Q: What does r²SCAN+rVV10 give for CuAl2Br8 in C2/m?
A: The formation energy is -1.01 eV per atom.

Task: estimate the r2SCAN result for PaCuGeO in P4/nmm.
Answer: formation energy -1.69 eV per atom

Q: What does r²SCAN+rVV10 give for Tl6TeI2Cl2 in C2/m?
A: The formation energy is -0.74 eV per atom.

Task: estimate the r2SCAN result for Na4WO2N2 in P-1.
Answer: formation energy -1.30 eV per atom

Q: What does r²SCAN+rVV10 give for KSrBiCl6 in P-31c?
A: The formation energy is -2.02 eV per atom.

Q: What does r2SCAN give for La5Ga3 in P4/ncc?
A: The formation energy is -0.56 eV per atom.

Task: estimate the r²SCAN+rVV10 result for W3MoTe6Se2 in P3m1.
Answer: formation energy -0.25 eV per atom

Task: estimate the r2SCAN result for La2Pt3InSn4 in P-4m2.
Answer: formation energy -0.86 eV per atom

Q: What does r²SCAN+U+rVV10 give for RbRhVCl6 in P312?
A: The formation energy is -1.41 eV per atom.

Q: What does r²SCAN+rVV10 give for Cs2Li2SnI6 in C2/m?
A: The formation energy is -1.24 eV per atom.

Q: What does r2SCAN give for Rb2BaHgF8 in P2/m?
A: The formation energy is -2.47 eV per atom.

Task: estimate the r²SCAN+rVV10 result for Bi2MnSe4 in Fd-3m.
Answer: formation energy -0.53 eV per atom

Q: What does r2SCAN give for Pt3In2Bi in Cmcm?
A: The formation energy is -0.51 eV per atom.

Q: What does r²SCAN+rVV10 give for La5As4S in Immm?
A: The formation energy is -1.99 eV per atom.

Task: estimate the r2SCAN result for LaIrSi in P63/mmc.
Answer: formation energy -1.02 eV per atom

Task: estimate the r2SCAN result for Mg4CoIn in Immm.
Answer: formation energy -0.02 eV per atom

Q: What does r2SCAN give for orthorhombic LaYbO3 in Pnma?
A: The formation energy is -3.58 eV per atom.

Q: What does r2SCAN give for KNa3Au2P2 in Pm?
A: The formation energy is -0.55 eV per atom.

Task: estimate the r2SCAN result for Na2Ra4W2O11 in Amm2.
Answer: formation energy -2.71 eV per atom

Task: estimate the r²SCAN+rVV10 result for AuNb2Se6 in C2/m.
Answer: formation energy -0.69 eV per atom

Task: estimate the r²SCAN+rVV10 result for LaScTe2 in R3m.
Answer: formation energy -1.56 eV per atom

Task: estimate the r2SCAN result for Sc7Cu2Te2 in Imm2.
Answer: formation energy -0.59 eV per atom

Task: estimate the r2SCAN result for YbNb(BO3)2 in R-3.
Answer: formation energy -2.83 eV per atom

Q: What does r2SCAN give for MnPd8Au2 in C2/m?
A: The formation energy is -0.18 eV per atom.